DFT results

At the r2SCAN level, tetragonal Y5NiRh4 in P4/mmm shows a CIELAB lightness L* of 71, a color coordinate a* of 8, a b* (CIELAB color) of 9 and a C* value in CIELAB color space of 12.